Simulation summary

According to PBE, SmN [P63mc] has a density of 7.16 g/cm³ and an energy above competing phases of 63 meV/atom. When SmN (Fm-3m) is measured, the density is 8.5 g/cm³.

According to r²SCAN, SnTeTi [P4/nmm] has a density of 7.24 g/cm³, a cohesive energy of 3.85 eV/atom and a states at Fermi level of 0.36 per eV per atom.

According to PBE, Be$_3$Br$_4$Se [I2$_1$2$_1$2$_1$] has a density of 3.27 g/cm³, an energy above competing phases of 32 meV/atom and a cohesive energy of 3.37 eV/atom.

According to r²SCAN, CuAl2-type BMo$_2$ (treated as non-magnetic) has a density of 9.24 g/cm³, a cohesive energy of 6.14 eV/atom and a states at Fermi level of 0.66 per eV per atom. In the lab, BMo2 (tetragonal, I4/mcm) shows a density of 9.2 g/cm³ (298 K).

At the PBE level, BaPtTe [F-43m] shows a density of 8.31 g/cm³, an energy above competing phases of 394 meV/atom, a cohesive energy of 4.10 eV/atom and a states at Fermi level of 0.02 per eV per atom.

According to r²SCAN, Ba$_2$CuMn$_2$P$_3$ [P6$_3$/mmc] has a density of 4.87 g/cm³, an energy above competing phases of 67 meV/atom, a cohesive energy of 3.99 eV/atom and a states at Fermi level of 0.09 per eV per atom.

According to r2SCAN+U+rVV10, Ca5Mn2O4(OH)8 [P-1] has a density of 2.88 g/cm³ and an energy above competing phases of 42 meV/atom.

At the r²SCAN level, Au$_2$CuIn$_3$Sc$_3$ [P-62m] shows a density of 8.82 g/cm³, an energy above competing phases of -36 meV/atom, a cohesive energy of 4.01 eV/atom and a states at Fermi level of 0.23 per eV per atom.

According to PBE, CoFeHf$_2$Sb$_2$ [I-42d] has a density of 10.46 g/cm³, an energy above competing phases of -115 meV/atom, a cohesive energy of 5.21 eV/atom and a states at Fermi level of 0.55 per eV per atom.

According to PBE, B$_2$RuTa$_2$ [P4/mnc] has a density of 13.51 g/cm³, an energy above competing phases of 30 meV/atom, a cohesive energy of 7.78 eV/atom and a states at Fermi level of 0.49 per eV per atom.

According to r2SCAN+rVV10, Cl$_6$Tl$_2$W [I4/mmm] has a density of 5.73 g/cm³, an energy above competing phases of -32 meV/atom and a cohesive energy of 3.54 eV/atom.

At the PBE level, Eu$_2$N$_7$Si$_4$ [F-43m] shows a density of 5.33 g/cm³, an energy above competing phases of 106 meV/atom, a cohesive energy of 5.56 eV/atom and a states at Fermi level of 0.90 per eV per atom.

At the r2SCAN+U level, AgCuFeNaO$_4$ [P3m1] shows a density of 5.82 g/cm³ and an energy above competing phases of 16 meV/atom.

At the r²SCAN level, FeMnP$_2$ [P2$_1$/m] shows a density of 6.06 g/cm³, a cohesive energy of 4.15 eV/atom and a states at Fermi level of 0.303 per eV per atom.

At the PBE level, Gd$_3$Mg$_2$Na$_3$S$_8$ [C2] shows a density of 4.03 g/cm³ and a cohesive energy of 4.32 eV/atom.

At the r2SCAN+rVV10 level, Cl$_6$CsKSr$_2$ [Immm] shows a density of 2.78 g/cm³ and a cohesive energy of 4.00 eV/atom.

According to r2SCAN+D4, rhombohedral AsI$_3$ has a density of 4.77 g/cm³ and an energy above competing phases of -74 meV/atom. Experiment gives AsI3 (R-3) a density of 4.73 g/cm³ (hexagonal, 298 K).

According to r²SCAN, CoMnN$_2$ [I-42d] has a density of 5.74 g/cm³, an energy above competing phases of 52 meV/atom, a cohesive energy of 4.63 eV/atom and a states at Fermi level of 0.27 per eV per atom.

At the r²SCAN level, N$_3$W$_2$ [P-4m2] shows a density of 14.04 g/cm³, a cohesive energy of 6.40 eV/atom and a states at Fermi level of 0.438 per eV per atom.

At the r2SCAN+rVV10 level, Cl$_5$Cs$_3$Zn [I4/mcm] shows a density of 3.58 g/cm³ and a cohesive energy of 3.29 eV/atom.

According to r²SCAN, ThHfN3 [Cmce] has a density of 9.67 g/cm³, an energy above competing phases of 283 meV/atom and a cohesive energy of 6.81 eV/atom.

According to r2SCAN+U, Cs$_2$O$_8$Ta$_2$V [P4bm] has a density of 6.64 g/cm³ and an energy above competing phases of 193 meV/atom.

At the r2SCAN+rVV10 level, Rb2NiPdCl6 [Fm-3m] shows a density of 3.93 g/cm³, an energy above competing phases of 36 meV/atom and a cohesive energy of 3.38 eV/atom.

At the r2SCAN+rVV10 level, Cl$_2$H$_6$N$_2$Sr [C2/m] shows a density of 1.91 g/cm³, an energy above competing phases of -7 meV/atom and a cohesive energy of 3.63 eV/atom.